According to r²SCAN+rVV10, SiH2(NEt2)2 adsorbed on bare Ir(111) (undissociated, 0.63 molecules/nm²) (remark: at best metastable, as a reacted form is lower in r2SCAN+rVV10) has a surface distortion energy of 0.02 eV, a deformation energy of the adsorbate of 0.41 eV, an interaction energy (E_int) of the distorted fragments, adsorbate and surface of -2.10 eV and a nonlocal dispersion component of E_ads of -1.03 eV.
According to r²SCAN+rVV10, the reaction Si-H + CH3OH → Si-OCH3 + H2 of one molecule with one Si-H bond in amorphous silicon nitride with 20 at.% incorporated H (SiN:H, simulated as Si44N62H26) (one typical 1.48 Å Si–H bond, bonded neighbours: 1 H and 3 N for the target Si, 1 Si for the outgoing H) (remark: the glass is a bond-switching model) has a ΔZPE of the pre-reaction complex (vs. free molecule + bare glass) of 0.11 eV, a change in zero-point energy from the isolated gas molecule and empty glass to the transition state of -0.03 eV and a change in zero-point energy on reaction, from the free gas and the empty glass to the reacted glass and the free by-product of -0.16 eV.
At the r²SCAN+rVV10//rev-vdW-DF2 level, the reaction MoF2* → MoF* + F* on Mo(321) (remark: the same calculation in rev-vdW-DF2 missed its lab check; the top lies below the separated reactants or products) shows an activation energy (E_a) relative to the adsorbed reactant state of -0.02 eV.
According to DFT (r2SCAN), a nearest-neighbor H_i–Li_Zn pair in zincite (ZnO) (charge 0, atom: Li with 4 O at 1.87 to 2.28 Å and 3 Zn at 2.61 Å, part of the defect) has a ground-state q_Bader(Li) of 0.84 e.
At the PBEsol with spin–orbit coupling + Boltzmann transport level, fcc Ir(111) under a thin melt-quenched Al2O3 layer (layer of 49 atoms per nm², mean of 2 samples, 102 Å² surface cell) (remark: the same calculation in r2SCAN missed its lab check; a learned potential made the layer) shows a fraction of drift momentum lost in surface scattering, 1 - p (0 if specular) of 0.790 and a resistivity increase due to surface scattering times film thickness, per surface, for thick films of 4.92 μΩ cm nm.
At the r²SCAN+rVV10 level, bare Pt(111) following oxygen adsorption, 22.5 × 10¹⁴ cm⁻² O added (0.80 nm² supercell) (remark: a rebuilt layer, which a real surface needn't reach; from a provisional projection; r2SCAN+rVV10's magnetism here may be an artefact) shows a mean O-Pt ICOHP for added O bonded to 3 Pt of -3.18 eV and a mean O-Pt bond order (ICOBI) for added O bonded to 3 Pt of 0.45.
According to ωB97M-V//ωB97X-D3(BJ), gaseous SeMe(NCO) (name: (isocyanato)(methyl)selenium) has an energy of the relaxed cation relative to the cation at the neutral geometry of -0.18 eV.
According to HSE06 on r²SCAN geometries, an O atom (bonded to 1 In, 1 Ga and 1 Zn; to 1 In, 1 Ga and 2 Zn without the defect; 2.06 Å from the defect) at interstitial H (charge +1; as a hydroxyl; nearest metals In at 2.5 Å, Zn at 2.5 Å, Zn at 2.5 Å, Ga at 2.9 Å and In at 3.2 Å) in In-Ga-Zn oxide (amorphous, 1:1:2 metal atomic ratio) (remark: such values missed their lab check; a learned potential made the glass; the sign means little, as η is near 1) has a C_Q(¹⁷O) of 4.41 MHz.
At the DFT (r2SCAN) level, 4H-SiC:Sn (P63mc, [Sn] = 1.3×10²¹ cm⁻³, 2.78% of C sites) (r2SCAN cell dimensions of the dopant-free crystal, periodic neutral dopants, h site 4-fold coordinated by Si, local point group 3m, spin-orbit effects excluded) (remark: not checked against measurements) shows a calculated E_g (undoped host) of 2.605 eV.
According to RPBE//rev-vdW-DF2, H adsorbed on the Al/Ni-terminated (110) surface of NiAl with 3.2 preadsorbed I atoms per nm² (supercell area of 0.94 nm²) (remark: the same calculation in rev-vdW-DF2 missed its lab check on clean surfaces) has a reaction energy of formation from gaseous H2 of -0.19 eV and a change in adsorbate binding energy from the clean surface (positive = weakened, negative = strengthened) of -0.01 eV.
According to HSE06 + transition-state theory with r²SCAN prefactors, hydrogen interstitial defect in amorphous In-Ga-Zn oxide of metal composition In:Ga:Zn = 5:1:3 (remark: a learned potential made the glass; the activation energy is too high, to judge by measurements) has a sample-to-sample spread (σ) of the diffusion activation energy E_a, q = +1, over 100–400 °C of 0.22 eV.
At the binary-encounter-Bethe (BEB) theory on Hartree-Fock orbitals with an ωB97M-V threshold level, gaseous Rh(acac)(C4H6) (name: (acetylacetonato)(butadiene)rhodium) (remark: not checked against measurements; Hartree-Fock's electronic state may differ from DFT's) shows an electron-impact ionisation rate coefficient for Maxwellian electrons at kT = 2 eV of 1e-15 m³/s, an electron-impact ionisation rate coefficient for Maxwellian electrons at kT = 3 eV of 6.6e-15 m³/s, an electron-impact ionisation rate coefficient for Maxwellian electrons at kT = 5 eV of 3.8e-14 m³/s and an electron-impact ionisation rate coefficient for Maxwellian electrons at kT = 10 eV of 1.9e-13 m³/s.
At the CCSD(T)//ωB97X-D3(BJ) level, Cl⁺ fragment ion production via e⁻ + InCl2(OSiH3) → InCl(OSiH3) + Cl⁺ + 2e⁻ in the gas phase (remark: not checked against measurements) shows a thermodynamic energy threshold E_thr at 0 K of 16.59 eV.
At the LAK on r²SCAN geometries level, an O vacancy (charge +1; the missing O was bonded to 1 In, 2 Ga and 1 Zn; nearest metals Ga at 1.8 Å, In at 2.4 Å, Ga at 2.4 Å, Zn at 2.4 Å and Ga at 3.5 Å) in In-Ga-Zn oxide (amorphous, 1:2:1 metal atomic ratio) (remark: not checked against measurements; a learned potential made the glass; this form is never the stable one in HSE06) shows a standard deviation of the complete electron paramagnetic resonance line shape from hyperfine coupling to indium, gallium and hydrogen nuclei of 86.9 mT, an rms width of the whole ESR spectrum from In, Ga and H hyperfine coupling with the dominant nucleus omitted of 9.4 mT and a PR_spin (fraction of cell, ≈170 atoms) of 0.034.
According to DFT (r2SCAN), molecular O2 trapped interstitially in an amorphous In/Ga/Zn oxide, In:Ga:Zn = 3:2:1 (charge -2, as a peroxide ion, with O bonded to Ga at 2.13 Å, In at 2.29 Å, and O bonded to In at 2.20 Å, In at 2.25 Å, In at 2.40 Å) (remark: a learned potential made the glass) has a bond distance R_O–O of 1.474 angstrom, a highest harmonic vibrational frequency of the defect atoms (host fixed) of 866 cm⁻¹ and an average Bader charge of those O atoms of -0.70 e.
At the LAK on r²SCAN geometries level, an O atom (neighbours Ga at 1.87 Å (which has 3 O), Zn at 2.04 Å (4 O), In at 2.18 Å (5 O), In at 2.29 Å (6 O); 3.25 Å from the defect) at an O vacancy (charge 0; the missing O was bonded to 1 In and 2 Ga; nearest metals Ga at 1.7 Å, In at 2.0 Å, Ga at 2.1 Å, Ga at 3.0 Å and Zn at 3.3 Å) in a-InGaZnO4 (cooling rate 270 K/ps) (remark: such values missed their lab check; a learned potential made the glass; the sign means little, as η is near 1) shows a C_Q(¹⁷O) of -2.54 MHz and an EFG asymmetry parameter η of 0.88.
At the optB88-vdW//rev-vdW-DF2 level, the decomposition of adsorbed Ta(CH3CH(CH2)CH3)(CH3)3Cl into adsorbed Ta(CH3)3Cl and adsorbed CH3CH(CH2)CH3 on the Al-terminated (110) surface of Al3Ta (remark: this method puts whole depositions too far uphill) shows an energy of reaction with all species adsorbed separately of -1.12 eV.
At the ωB97M-V//PBE0-D3(BJ) level, the gas-phase reaction ZnMe(OiPr) → Zn(OiPr) + Me (remark: this method missed its lab check) shows a bond strength as the dissociation enthalpy at T = 298 K of 318.8 kJ/mol, a G(products) − G(reactants) at 298 K and 1 bar of 275 kJ/mol, a G(products) − G(reactants) at 500 K and 1 bar of 244 kJ/mol and a G(products) − G(reactants) at 700 K and 1 bar of 213 kJ/mol.
According to r²SCAN+rVV10, the reaction Zn (adatom) + Ga (top layer) → Zn (top layer) + Ga (adatom) (an adatom's exchange into the top layer) on bare GaN(11-20) surface (1.14 nm² supercell) (remark: not checked against measurements) has an energy of reaction of 0.37 eV and a reaction energy into the product at the optimal site identified of 0.30 eV.
At the PBE0-D3(BJ) level, gaseous SiMe3(NEt2) shows a R(Si-C), central atom-ligand of 1.878 angstrom, a R(Si-N), central atom-ligand of 1.729 angstrom, an intrinsic atomic orbital charge on the central Si of 1.28 e and a net atomic charge of the central silicon atom by Bader partitioning of 2.94 e.
At the ωB97M-V//ωB97X-D3(BJ) level, gaseous HfCl4(NCMe) (name: (acetonitrile)tetrachlorohafnium) shows a Cl(3p) character of the hole left by vertical ionisation of 99 % and a root-mean-square radius of the orbital emptied on vertical ionisation of 2.2 angstrom.
According to r²SCAN+rVV10, the reaction C2H2N3* + H2 → triazole + H* at a full inhibitor layer of 1,2,4-triazole (bound by triazole + OH* → C2H2N3* + H2O; 2.7 per nm²) on non-crystalline Al2O3 with 7.2 surface OH groups per square nanometer (surface cell area 1.11 nm²) (remark: this method missed its lab check on layers' densities and losses; one patch of a glass that a learned potential made; the slab has a lower form) has a reaction barrier from the adsorbed state of 2.71 eV, a ΔE‡ relative to the separated reactants of 2.63 eV, a reaction energy from the separated reactants to the adsorbed products of 1.85 eV, a ΔE_rxn (separated reactants → separated products) of 2.83 eV and a product desorption energy of 0.99 eV.
At the DFT (r2SCAN) level, an extra O atom in amorphous Ta4N (in one cell, at the highest saddle of the easiest endless path, with nearby atoms Ta 2.02, Ta 2.05, Ta 2.08, Ta 2.09 Å away, without zero-point energy) (remark: not checked against measurements; a most stable site has a host atom moved to another place, and a lower one may have been missed; for H in metallic glasses such barriers are mostly above the measured ones; a learned potential made the glass) shows a diffusion activation energy of 1.83 eV.
According to r²SCAN+rVV10, one H2 molecule in vitreous Al2SiO5 (TS at one cell's bottleneck, 5 Al/1 Si/6 O ring, center 1.75 Å from nearest undisplaced glass atom, min. contact H–O 1.90 Å) (remark: a learned potential made the glass) has a harmonic vibrational frequency of the guest's highest mode with the glass atoms frozen of 4380 cm⁻¹, a 2nd highest harmonic vibrational wavenumber of the guest in the rigid glass of 1070 cm⁻¹, a 3rd highest guest harmonic frequency in the frozen-host approximation of 640 cm⁻¹, a 4th largest harmonic wavenumber of the guest species with the host immobilized of 430 cm⁻¹ and a 5th largest harmonic wavenumber of the guest species with the host immobilized of 260 cm⁻¹.